[DFT-r2SCAN] amorphous InZnO_x (In/Zn = 2/1), O atom (bonded to 1 In and 3 Zn; 3.19 Å from the defect) at an O vacancy (charge +2; the missing O was bonded to 4 In; nearest metals In at 2.3 Å, In at 2.4 Å, In at 2.5 Å, In at 2.8 Å and Zn at 3.4 Å) (remark: such values missed their lab check; a learned potential made the glass): C_Q(¹⁷O) = -2.78 MHz, EFG tensor asymmetry = 0.50
[r2SCAN with semicore states] a-In–Ga–Zn–O with cation ratio In:Ga:Zn = 1:2:1, O atom (bonded to 1 Ga and 3 Zn at 1.87 to 2.06 Å), pristine, quenched model 7 (remark: such values missed their lab check; a learned potential made the glass): C_Q(¹⁷O) = -2.78 MHz
[DFT-r2SCAN] a-In–Ga–Zn–O with cation ratio In:Ga:Zn = 3:2:1, O atom (bonded to 2 In and 1 Ga; 3.13 Å from the defect) at interstitial H (charge -1; as H on metal; nearest metals In at 1.8 Å, Ga at 2.4 Å, Ga at 2.9 Å, In at 2.9 Å and Zn at 3.0 Å) (remark: such values missed their lab check; a learned potential made the glass; usually not the lowest form at this charge): C_Q(¹⁷O) = 5.48 MHz, EFG tensor asymmetry = 0.27
[DFT-r2SCAN] a-In–Ga–Zn–O with cation ratio In:Ga:Zn = 1:4:1, O atom (bonded to 2 Ga and 1 Zn; 3.94 Å from the defect) at an O vacancy (charge +2; the missing O was bonded to 2 Ga and 1 Zn; nearest metals Ga at 2.2 Å, Zn at 2.5 Å, Ga at 2.9 Å, Ga at 3.0 Å and Ga at 3.2 Å) (remark: such values missed their lab check; a learned potential made the glass; includes a lasting rearrangement of the glass): C_Q(¹⁷O) = 4.22 MHz, EFG tensor asymmetry = 0.58
[HSE06 on r2SCAN geometries] Ga2O3 (amorphous), O atom (bonded to 3 Ga; 3.12 Å from the defect) (the higher in coupling of 2 such) at an O vacancy (charge +2; the missing O was bonded to 3 Ga; nearest metals Ga at 1.7 Å, Ga at 2.0 Å, Ga at 2.8 Å, Ga at 3.3 Å and Ga at 3.3 Å) (remark: such values missed their lab check; a learned potential made the glass; includes a lasting rearrangement of the glass): C_Q(¹⁷O) = 6.44 MHz
[HSE06 on r2SCAN geometries] amorphous In-Zn oxide (In:Zn = 1:5), O atom (bonded to 1 In and 3 Zn; 3.89 Å from the defect) at interstitial H (charge +1; as a hydroxyl; nearest metals Zn at 2.2 Å, Zn at 2.3 Å, Zn at 2.4 Å, Zn at 2.5 Å and Zn at 2.6 Å) (remark: such values missed their lab check; a learned potential made the glass): C_Q(¹⁷O) = 2.44 MHz
[DFT-r2SCAN] amorphous InGaO_x (In/Ga = 3/1), O atom (bonded to 2 In and 1 Ga; 3.95 Å from the defect) at interstitial H (charge -1; as a hydroxyl; nearest metals Ga at 2.3 Å, In at 2.4 Å, Ga at 2.6 Å, In at 2.6 Å and In at 3.4 Å) (remark: such values missed their lab check; a learned potential made the glass; it may ionize in a larger cell; metals trap two of the electrons, and in HSE06 such forms are almost never as stable as charge +1): C_Q(¹⁷O) = 4.65 MHz, EFG tensor asymmetry = 0.68
[LAK on r2SCAN geometries] amorphous In-Ga-Zn oxide (In:Ga:Zn = 3:1:2), O atom (bonded to 2 In and 2 Zn; 2.58 Å from the defect) at an O vacancy with one H 3.3 Å away (charge -1; as H on metal; the missing O was bonded to 3 In and 1 Zn; the metals nearest to the vacant site are In at 1.7 Å, In at 2.1 Å, In at 2.5 Å, In at 2.7 Å and Zn at 3.7 Å) (remark: such values missed their lab check; a learned potential made the glass; it may ionize in a larger cell; metals trap two of the electrons, and in HSE06 such forms are almost never as stable as charge +1): C_Q(¹⁷O) = -0.87 MHz
[LAK on r2SCAN geometries] a-In–Ga–Zn–O with cation ratio In:Ga:Zn = 2:3:1, O atom (bonded to 2 In and 1 Ga; 2.91 Å from the defect) at an O vacancy with one H 4.2 Å away (charge -1; as H on metal; the missing O was bonded to 2 In and 2 Ga; the metals nearest to the vacant site are In at 1.6 Å, Zn at 1.8 Å, Ga at 1.9 Å, Ga at 3.1 Å and Ga at 3.6 Å) (remark: such values missed their lab check; a learned potential made the glass; it may ionize in a larger cell; metals trap two of the electrons, and in HSE06 such forms are almost never as stable as charge +1): C_Q(¹⁷O) = 4.70 MHz
[HSE06 on r2SCAN geometries] amorphous GaZnO_x (Ga/Zn = 1/2), O atom (bonded to 2 Ga and 1 Zn; 2.78 Å from the defect) at an O vacancy (charge 0; the missing O was bonded to 1 Ga and 3 Zn; nearest metals Zn at 1.7 Å, Zn at 1.8 Å, Zn at 1.9 Å, Ga at 3.0 Å and Zn at 3.2 Å) (remark: such values missed their lab check; a learned potential made the glass; includes a lasting rearrangement of the glass; the sign means little, as η is near 1): C_Q(¹⁷O) = 5.35 MHz
[LAK on r2SCAN geometries] a-In–Ga–Zn–O with cation ratio In:Ga:Zn = 4:1:1, O atom (bonded to 3 In; to 4 In without the defect; 2.60 Å from the defect) at an O vacancy (charge +2; the missing O was bonded to 4 In; nearest metals In at 2.2 Å, In at 2.4 Å, In at 2.5 Å, In at 2.7 Å and In at 3.6 Å) (remark: such values missed their lab check; a learned potential made the glass): C_Q(¹⁷O) = 3.31 MHz
[DFT-r2SCAN] amorphous In-Ga oxide (In:Ga = 1:2), O atom (bonded to 3 In; 3.33 Å from the defect) at an O vacancy holding two H (charge 0; as two H on metals; the missing O was bonded to 1 In and 2 Ga; nearest metals Ga at 2.0 Å, Ga at 2.2 Å, In at 2.3 Å, Ga at 2.8 Å and Ga at 3.5 Å) (remark: such values missed their lab check; a learned potential made the glass): C_Q(¹⁷O) = 4.94 MHz, EFG tensor asymmetry = 0.25
[LAK on r2SCAN geometries] amorphous In-Ga-Zn oxide (In:Ga:Zn = 1:3:2), O atom (bonded to 2 Ga and 1 Zn; 3.27 Å from the defect) at interstitial H (charge -1; as a hydroxyl; nearest metals Ga at 2.5 Å, Zn at 2.5 Å, Zn at 2.6 Å, Ga at 2.7 Å and In at 2.9 Å) (remark: such values missed their lab check; a learned potential made the glass; metals trap two of the electrons, and in HSE06 such forms are almost never as stable as charge +1; includes a lasting rearrangement of the glass; the sign means little, as η is near 1): C_Q(¹⁷O) = -2.22 MHz
[HSE06 on r2SCAN geometries] amorphous InGaO_x (In/Ga = 2/1), O atom (bonded to 1 In and 2 Ga; 3.86 Å from the defect) at an O vacancy holding two H (charge +2; as one H on metal and a hydroxyl; the missing O was bonded to 1 In and 2 Ga; nearest metals Ga at 1.8 Å, Ga at 2.0 Å, In at 2.6 Å, In at 3.3 Å and In at 3.3 Å) (remark: such values missed their lab check; a learned potential made the glass; includes a lasting rearrangement of the glass): C_Q(¹⁷O) = 5.95 MHz
[LAK on r2SCAN geometries] a-In–Ga–Zn–O with cation ratio In:Ga:Zn = 5:1:6, O atom (bonded to 1 In, 1 Ga and 2 Zn at 1.88 to 2.23 Å), pristine, quenched model 5 (remark: such values missed their lab check; a learned potential made the glass): C_Q(¹⁷O) = 1.78 MHz
[HSE06 on r2SCAN geometries] amorphous InGaZnO4 (cooled at 3 K/ps), O atom (bonded to 2 Ga and 1 Zn; 3.33 Å from the defect) at interstitial H (charge +1; as a hydroxyl; nearest metals Ga at 2.4 Å, Zn at 2.5 Å, In at 2.6 Å, In at 3.1 Å and Zn at 3.1 Å) (remark: such values missed their lab check; a learned potential made the glass): C_Q(¹⁷O) = 5.21 MHz
[r2SCAN with semicore states] amorphous In-Zn oxide (In:Zn = 1:2), O atom (bonded to 1 In and 3 Zn at 1.92 to 2.22 Å), defect-free, quenched sample 5 (remark: such values missed their lab check; a learned potential made the glass): C_Q(¹⁷O) = 0.92 MHz
[LAK on r2SCAN geometries] amorphous InZnO_x (In/Zn = 5/1), O atom (bonded to 4 In; 2.88 Å from the defect) at an O vacancy holding two H (charge 0; as two H on metals; the missing O was bonded to 3 In; nearest metals In at 2.0 Å, In at 2.1 Å, In at 2.2 Å, In at 3.3 Å and Zn at 3.3 Å) (remark: such values missed their lab check; a learned potential made the glass): C_Q(¹⁷O) = -3.09 MHz
[HSE06 on r2SCAN geometries] a-In–Ga–Zn–O with cation ratio In:Ga:Zn = 3:1:1, O atom (bonded to 3 In and 1 Zn; 3.56 Å from the defect) at interstitial H (charge -1; as a hydroxyl; nearest metals Zn at 2.5 Å, In at 2.6 Å, In at 2.6 Å, Ga at 2.6 Å and In at 2.9 Å) (remark: such values missed their lab check; a learned potential made the glass; metals trap two of the electrons, and in HSE06 such forms are almost never as stable as charge +1; includes a lasting rearrangement of the glass): C_Q(¹⁷O) = 1.96 MHz
[r2SCAN with semicore states] a-In–Ga–Zn–O with cation ratio In:Ga:Zn = 10:1:1, O atom (bonded to 4 In at 2.12 to 2.30 Å) (the higher in coupling of 2 such), pristine, quenched model 7 (remark: such values missed their lab check; a learned potential made the glass): C_Q(¹⁷O) = 1.40 MHz
[LAK on r2SCAN geometries] amorphous GaZnO_x (Ga/Zn = 5/1), O atom (bonded to 4 Ga; 3.10 Å from the defect) at interstitial H (charge -1; as H on metal; nearest metals Ga at 1.6 Å, Ga at 1.7 Å, Ga at 2.8 Å, Ga at 3.0 Å and Ga at 3.1 Å) (remark: such values missed their lab check; a learned potential made the glass; usually not the lowest form at this charge): C_Q(¹⁷O) = -1.38 MHz
[DFT-r2SCAN] amorphous InZnO_x (In/Zn = 1/1), O atom (bonded to 2 In and 2 Zn; 3.93 Å from the defect) at interstitial H (charge +1; as a hydroxyl; nearest metals Zn at 2.2 Å, In at 2.6 Å, In at 2.7 Å, In at 2.7 Å and In at 2.9 Å) (remark: such values missed their lab check; a learned potential made the glass): C_Q(¹⁷O) = 1.95 MHz, EFG tensor asymmetry = 0.04
[DFT-r2SCAN] amorphous InZnO_x (In/Zn = 1/3), O atom (bonded to 2 In and 2 Zn; 2.60 Å from the defect) at an O vacancy holding one H (charge -1; as H on metal; the missing O was bonded to 2 In and 1 Zn; nearest metals Zn at 1.9 Å, In at 2.1 Å, In at 2.2 Å, Zn at 2.6 Å and Zn at 2.9 Å) (remark: such values missed their lab check; a learned potential made the glass; it may ionize in a larger cell; metals trap two of the electrons, and in HSE06 such forms are almost never as stable as charge +1): C_Q(¹⁷O) = 1.56 MHz, EFG tensor asymmetry = 0.78
[LAK on r2SCAN geometries] amorphous InGaO_x (In/Ga = 1/5), O atom (bonded to 1 In and 2 Ga; to 1 In and 3 Ga without the defect; 3.24 Å from the defect) at an O vacancy holding two H (charge 0; as two H on metals; the missing O was bonded to 3 Ga; nearest metals Ga at 2.0 Å, Ga at 2.1 Å, Ga at 2.5 Å, Ga at 3.4 Å and In at 3.5 Å) (remark: such values missed their lab check; a learned potential made the glass): C_Q(¹⁷O) = 3.83 MHz
[LAK on r2SCAN geometries] amorphous GaZnO_x (Ga/Zn = 2/1), O atom (bonded to 2 Ga and 1 Zn; 3.47 Å from the defect) at interstitial H (charge -1; as a hydroxyl; nearest metals Ga at 2.4 Å, Ga at 2.4 Å, Ga at 2.6 Å, Ga at 2.9 Å and Ga at 3.0 Å) (remark: such values missed their lab check; a learned potential made the glass; metals trap two of the electrons; includes a lasting rearrangement of the glass): C_Q(¹⁷O) = 4.88 MHz
[HSE06 on r2SCAN geometries] a-In–Ga–Zn–O with cation ratio In:Ga:Zn = 2:1:3, O atom (bonded to 1 In, 1 Ga and 2 Zn; 3.08 Å from the defect) at an O vacancy holding one H (charge -1; as H on metal; the missing O was bonded to 2 In and 1 Ga; nearest metals Ga at 2.0 Å, In at 2.4 Å, In at 2.4 Å, Zn at 3.1 Å and Ga at 3.1 Å) (remark: such values missed their lab check; a learned potential made the glass; it may ionize in a larger cell; metals trap two of the electrons, and in HSE06 such forms are almost never as stable as charge +1; includes a lasting rearrangement of the glass): C_Q(¹⁷O) = 1.77 MHz
[DFT-r2SCAN] amorphous GaZnO_x (Ga/Zn = 1/1), O atom (bonded to 2 Ga and 1 Zn; 3.38 Å from the defect) at interstitial H (charge -1; as H on metal; nearest metals Zn at 1.6 Å, Zn at 1.8 Å, Ga at 2.9 Å, Zn at 3.2 Å and Zn at 3.3 Å) (remark: such values missed their lab check; a learned potential made the glass; usually not the lowest form at this charge): C_Q(¹⁷O) = 5.70 MHz, EFG tensor asymmetry = 0.55
[r2SCAN with semicore states] amorphous GaZnO_x (Ga/Zn = 1/5), O atom (bonded to 4 Zn at 1.98 to 2.04 Å), pristine, quenched model 4 (remark: such values missed their lab check; a learned potential made the glass): C_Q(¹⁷O) = -1.52 MHz
[HSE06 on r2SCAN geometries] amorphous In-Ga oxide (In:Ga = 1:1), O atom (bonded to 2 In and 1 Ga; 3.73 Å from the defect) at an O vacancy holding two H (charge 0; as two H on metals; the missing O was bonded to 3 Ga; nearest metals Ga at 1.6 Å, Ga at 2.1 Å, Ga at 2.4 Å, In at 3.3 Å and Ga at 3.4 Å) (remark: such values missed their lab check; a learned potential made the glass; includes a lasting rearrangement of the glass): C_Q(¹⁷O) = 4.96 MHz
[LAK on r2SCAN geometries] a-In–Ga–Zn–O with cation ratio In:Ga:Zn = 4:2:3, O atom (bonded to 2 In, 1 Ga and 1 Zn; 3.98 Å from the defect) at an O vacancy (charge 0; the missing O was bonded to 2 In and 1 Zn; nearest metals In at 1.8 Å, Zn at 2.0 Å, In at 2.1 Å, In at 3.5 Å and Ga at 3.5 Å) (remark: such values missed their lab check; a learned potential made the glass; the sign means little, as η is near 1): C_Q(¹⁷O) = -1.67 MHz